Computed values

alpha-quartz silicon(IV) oxide, Al–H defect pair (Al$_{Si}$–H$_{i}$), charge -1, spin 1/2, about C1 symmetry, nucleus: O with 2 Si at 1.61 to 1.62 Å, 2.45 Å from the atom with the most spin by r²SCAN on HSE06 geometries (remark: this charge is never the stable one) → nuclear quadrupole coupling constant of ¹⁷O -5.17 MHz, integrated spin magnetization in the atom's Voronoi volume 0.021 electrons
m-hafnium dioxide, B in an interstitial position, charge 0, spin 1/2, about C1 symmetry, nucleus: O with 1 B at 1.50 Å and 3 Hf at 2.11 to 2.35 Å, 1.5 Å from the atom with the most spin by DD-PBE0 on HSE06 geometries (remark: this charge is never the stable one; the sign means little, as η is near 1) → nuclear quadrupole coupling constant of ¹⁷O -3.57 MHz